Simulation summary

According to TASK, trigonal Cd₃BeSeTe₃ (P3m1, trigonal) has an orientationally averaged effective hole mass (harmonic average) of 0.390 m_0.

At the SG4 level, MgGeAs2 (Pna21) shows an orientationally averaged effective hole mass (harmonic average) of 0.182 m_0.

At the r2SCAN+rVV10 level, AgPN2 (I-42d) shows an orientationally averaged effective hole mass (harmonic average) of 1.280 m_0.

At the r2SCAN meta-GGA level, LiInAs (P-3m1) (remark: doubtful: the gap is so narrow that the bands may be inverted) shows an orientationally averaged effective hole mass (harmonic average) of 0.085 m_0.

According to TASK, LiTlRuH6 (P312) has an orientationally averaged effective hole mass (harmonic average) of 0.471 m_0.

According to r2SCAN+D3(BJ), monoclinic ZrTeS₄ (P2/m, monoclinic) has an orientationally averaged effective hole mass (harmonic average) of 0.215 m_0.

At the r2SCAN meta-GGA level, Fr2CuAgO4 (Amm2) (remark: doubtful) shows an orientationally averaged effective hole mass (harmonic average) of 3.311 m_0.

At the DFT (PBEsol) level, monoclinic ordered LaHf₀.₅Zr₀.₅NO₂ (C2, monoclinic) shows an orientationally averaged effective hole mass (harmonic average) of 1.148 m_0, a Voigt–Reuss–Hill shear modulus of 91.75 GPa, a Hill-averaged Young's modulus of 235.4 GPa, a frequency of the highest optical mode at Γ in the computed cell of 816.0 1/cm, an energy of mixing ΔE_mix (reference states: LaHfNO₂ and LaZrNO₂, both in space group I212121) of 0.026 meV per atom and a Hill-averaged Poisson ratio of 0.283.

According to r2SCAN+D3(BJ), monoclinic SnCdO₃ (P2₁/m, monoclinic) (remark: doubtful) has an orientationally averaged effective hole mass (harmonic average) of 1.027 m_0.

According to BEEF-vdW, Ca2SeH2 (P-3m1) has an orientationally averaged effective hole mass (harmonic average) of 0.533 m_0, a Voigt–Reuss–Hill shear modulus of 29.00 GPa, a Hill-averaged Young's modulus of 70.47 GPa, a stiffness matrix element C11 of 72.42 GPa and a stiffness matrix element C12 of 19.56 GPa.

According to r2SCAN meta-GGA, monoclinic Sn₂SrCs₂Se₃S (Cm, monoclinic) has an orientationally averaged effective hole mass (harmonic average) of 0.633 m_0, a frequency of the highest optical mode at Γ in the computed cell of 230.3 1/cm and an energy of mixing ΔE_mix (reference states: Cs₂SrSn₂Se₄ and Cs₂SrSn₂S₄, both in space group C2/m) of 4.023 meV per atom.

At the BEEF-vdW level, rhombohedral AuKF₆ (R3̄, rhombohedral) shows an orientationally averaged effective hole mass (harmonic average) of 4.322 m_0, a Voigt–Reuss–Hill shear modulus of 9.58 GPa, a Hill-averaged Young's modulus of 24.78 GPa, a stiffness matrix element C11 of 35.40 GPa and a stiffness matrix element C12 of 13.94 GPa.